First-principles data

Calculations on HfTeSe (space group #12) with r2SCAN+rVV10 yield a shear elastic modulus of 21.0 GPa, a Young modulus of 51.3 GPa, a Poisson ratio (ν) of 0.22, a ρ of 7.53 g/cm^3, a bulk modulus −V(∂P/∂V) of 25.9 GPa and an A^U of 3.0. Calculations on Y₄MgAgZn₂ (space group #166) with r²SCAN yield an elastic tensor component C11 of 106 GPa, an elastic tensor component C12 of 41.3 GPa, an elastic tensor component C13 of 32.4 GPa, an elastic tensor component C33 of 116 GPa, an elastic tensor component C44 of 28.5 GPa and an elastic tensor component C14 of -9.3 GPa. Calculations on Er₂PoS₂ (space group #71) with HSE06 (remark: 4f levels left out) yield a computed E_gap of 2.14 eV. Calculations on Ba5Ru2O10 (space group C2221) with r²SCAN yield a mean Ru spin moment together with the spin it induces in its surroundings of 2.85 μ_B.